r2SCAN+rVV10 run on triclinic TiO2(CO2) [P-1] finished: magnetization M = 0.00 μ_B/atom
DFT (r2SCAN) run on monoclinic AgFe3S5 [P21] finished: magnetization M = 0.00 μ_B/atom
DFT (r2SCAN) run on Ru3Au5 [Cmmm] finished: magnetization M = 0.00 μ_B/atom
r2SCAN+rVV10 run on tetragonal chromium disulfide [I-42d] finished: magnetization M = 0.67 μ_B/atom